Simulation summary

BrCl5LiNaPb2 (#1); PET-OMat-S+D3(BJ) (machine-learned potential); Hill-averaged shear modulus GH 7.98 GPa; Hill-averaged Young's modulus 21.30 GPa; highest Γ-point phonon frequency of the simulation cell 250.2 1/cm; mixing energy relative to LiNaPb2Cl6 and LiNaPb2Br6 in the R3 structure 0.154 meV atom⁻¹; Poisson's ratio from the Hill-averaged bulk and shear moduli 0.335; vL (polycrystal) 2.713 km/s
BaGeO7SiZn2 (#11); MACE-MPA-0 (machine-learned potential); Hill-averaged shear modulus GH 27.34 GPa; Hill-averaged Young's modulus 74.00 GPa; highest Γ-point phonon frequency of the simulation cell 942.8 1/cm; mixing energy relative to BaZn2Si2O7 and BaZn2Ge2O7 in the Cmcm structure -0.185 meV atom⁻¹; Poisson's ratio from the Hill-averaged bulk and shear moduli 0.353; vL (polycrystal) 5.247 km/s